First-principles data

* Ni3N(0001) [P6_322] with a Ba3SnO(111) [Pm-3m] overlayer: r²SCAN+rVV10 work of separation 2.50 J/m², shortest distance across 2.11 Å, contact potential -3.08 eV
* ZnTiO3(0001) [R-3] with a CoSi2(111) [Fm-3m] overlayer: r²SCAN+rVV10 (remark: this method failed a lab check: work of separation) work of separation 1.16 J/m²